Calculated properties

We ran DFT (PBEsol) on the point defect N_O in Eu2OI2 [Ibam] (site fraction 1/6) and found that its total magnetization of the cell is 83 Bohr magnetons and its largest single-site spin moment (m_max) is 6.659 Bohr magnetons.

We ran DFT (PBEsol) on the (0 0 1) surface of CoSeS [P2_13] (5.6-Å-thick slab) and found that its electron affinity is 4.73 eV.

We ran HSE06 hybrid DFT on the point defect S_O (site 2 of 5) in monoclinic lutetium(III) oxide [C2/m] (site fraction 1/18) and found that its energy of substitution is 3.99 eV.

When the (001) surface of CaSe2O5 [C2/c] (10.7 Å film) is calculated with HSE06 hybrid DFT, the calculated band-gap energy is 4.96 eV.

We ran r2SCAN+D3(BJ)-ATM+SOC on the (0 0 1) surface of Mg2Y [I4_1/amd] (13.8-Å-thick slab) and found that its DOS within ~0.2 eV of EF is 1.003 states/eV per atom.

We ran OFR2 on Sc2Hf2N3 [C2/m] and found that its DOS within ~0.2 eV of EF is 0.301 states/eV per atom.

We ran r2SCAN meta-GGA on ZrTi6SnSi3 [R3m] and found that its mean atomic volume is 16.8 Å3/atom.

When the (0 1 0) surface of Ga2PSb [C2/m] (3.7-Å-thick slab) is calculated with DFT (PBEsol), the surface formation energy is 0.56 J m⁻².

When a neutral O interstitial in MnAl5 [P-62m] (36-atom cell) is calculated with DFT (PBEsol) (remark: doubtful: the moment doesn't fit the electron count, so bands are partly filled on this k-mesh), the calculated electronic gap between occupied and empty levels is 0.000 eV.

We ran DFT (PBEsol) on SrCo2GeP [I4mm] and found that its DOS within ~0.4 eV of EF is 0.635 states/eV per atom.

We ran r2SCAN+SOC on 4H-NbSe2 [P-6m2] and found that its DOS within ~0.4 eV of EF is 0.719 states/eV per atom.

When Ti8CoNi3 [C2/m] is calculated with DFT (PBEsol) (remark: doubtful: it relaxed to a cell whose proportions differ from the given one's by over 8%), the DOS within ~0.4 eV of EF is 0.902 states/eV per atom, the highest phonon frequency at q = 0 for the cell used in the calculation is 328.7 cm^-1 and the mixing energy relative to Ti2Co and Ti2Ni in the I4/mmm structure is 0.450 meV atom⁻¹.

When Sr2PtIn6 [P-3m1] is calculated with HISS+SOC (remark: doubtful), the DOS within ~0.2 eV of EF is 0.479 states/eV per atom.

We ran HSE06 hybrid DFT on a neutral Mg vacancy in Mg2Y2Cu [C2/c] (30-atom cell, from the pure elements) (remark: doubtful: it includes the strain energy of another functional's geometry) and found that its defect formation enthalpy ΔHf is 1.29 eV.

When the (11-20) surface of NiAgCu2Al6 [P3m1] (8.3-Å-thick slab) is calculated with DFT (PBEsol), the surface formation energy is 1.21 J m⁻².

We ran r2SCAN+D3(BJ)-ATM on Ca substituting for Sb (site 1 of 3) in hexagonal Sb2Te [P-3m1] (1 in 24) and found that its DOS within ~0.4 eV of EF is 0.199 states/eV per atom.

When the point defect Se_S in Ag4TeO4S [P2_13] (site fraction 1/4) is calculated with r2SCANh, the calculated largest eigenvalue gap in the neighborhood of the Fermi level is 1.699 eV and the calculated electronic gap between occupied and empty levels is 1.699 eV.

We ran DFT (PBEsol) on the point defect Ti_Si (site 1 of 2) in 4H-carborundum [P6_3mc] (25% Ti-doped) and found that its calculated largest eigenvalue gap in the neighborhood of the Fermi level is 1.052 eV and its calculated electronic gap between occupied and empty levels is 1.052 eV. Experiment gives undoped SiC (4H, P63mc) a band gap of 3.26 eV (300 K).

We ran DFT (PBEsol) on the (10-10) surface of iron tetraboride [P6_3/mmc] (9.9-Å-thick slab) and found that its magnetic moment per atom is 0.10 μB per atom.

We ran HSE06 hybrid DFT on V substituting for W (next to 5 S and 1 Te) in a sheet of W2S3Te (1 in 12) (remark: doubtful) and found that its valence band maximum below the vacuum level is 5.97 eV.

When the (101) surface of Y2ScAu2 [P4/mbm] (11.8 Å film) is calculated with HSE06 hybrid DFT, the calculated band-gap energy is 0.00 eV.

We ran r2SCAN+rVV10 on the point defect Fe_Cu in Cu2HgSnTe4 [I-42m] (site fraction 1/8) (remark: doubtful: the moment doesn't fit the electron count, so bands are partly filled on this k-mesh) and found that its total magnetization of the cell is 3.332 Bohr magnetons and its largest single-site spin moment (m_max) is 3.108 Bohr magnetons.

When the (1 0 0) surface of plutonium oxide chloride [P4/nmm] (9.8-Å-thick slab) is calculated with PBEsol+U+SOC (remark: doubtful: the run may have ended in a false, metastable or unconverged electronic or spin state), the valence band maximum below the vacuum level is 4.37 eV.

When the point defect V_P× (next to 1 Au, 1 P and 2 Pd) in Pd3AuP8 [R-3] (24 atoms per supercell, pure elements as reference) is calculated with r2SCAN meta-GGA, the defect formation enthalpy ΔHf is 1.52 eV.